Q: What does HSE06+BSE give for SrO2 (Immm)?
A: The binding energy of the lowest direct exciton is 2.053 eV.

Task: estimate the G0W0+BSE result for an atomically thin sheet of CaSn₂S₅ (Pmmn) (1L nanosheet).
Answer: binding energy of the lowest direct exciton 0.794 eV and energy of the lowest bright exciton 2.386 eV

Q: What does HSE06+BSE give for NaScAsPO₇ (P1)?
A: The binding energy of the lowest direct exciton is 1.477 eV, the energy of the lowest bright exciton is 5.037 eV and the refractive index at 589 nm with excitons is 1.817.

Q: What does HSE06+BSE give for an atomically thin sheet of Li₂PdI₆ (P-31m) (1L nanosheet)?
A: The binding energy of the lowest direct exciton is 1.090 eV and the energy of the lowest bright exciton is 0.698 eV.

Q: What does HSE06+BSE give for the (001) surface of BaIrP (Cmce) (3.8 Å film)?
A: The binding energy of the lowest direct exciton is 0.648 eV and the energy of the lowest bright exciton is 0.662 eV.

Task: estimate the HSE06+BSE result for an atomically thin sheet of AlSCl (P3m1) (1L nanosheet).
Answer: binding energy of the lowest direct exciton 1.268 eV and energy of the lowest bright exciton 3.729 eV

Task: estimate the HSE06+BSE result for NaHF₂ (Pnnm).
Answer: binding energy of the lowest direct exciton 2.362 eV, energy of the lowest bright exciton 7.306 eV and refractive index at 589 nm with excitons 1.358
Experiment gives NaHF2 (R-3m) a refractive index of 1.26 (at 589 nm, middle principal value).

Q: What does HSE06+BSE give for SrZrAs2O8 (C2/m)?
A: The binding energy of the lowest direct exciton is 1.043 eV, the energy of the lowest bright exciton is 4.471 eV and the refractive index at 589 nm with excitons is 1.835.

Q: What does HSE06+BSE give for ZrW₂O₈ (P-3m1)?
A: The binding energy of the lowest direct exciton is 1.157 eV, the energy of the lowest bright exciton is 4.081 eV and the refractive index at 589 nm with excitons is 2.028.

Q: What does HSE06+BSE give for an atomically thin sheet of CoAsO₄ (C2/m) (1L nanosheet)?
A: The binding energy of the lowest direct exciton is 2.322 eV and the energy of the lowest bright exciton is 3.192 eV.

Q: What does HSE06+BSE give for the (110) surface of BaGeP2 (I-42d) (5.1 Å film)?
A: The binding energy of the lowest direct exciton is 0.908 eV and the energy of the lowest bright exciton is 1.231 eV.

Task: estimate the HSE06+BSE result for Cs₂AlH₄F (P4/mmm).
Answer: binding energy of the lowest direct exciton 1.040 eV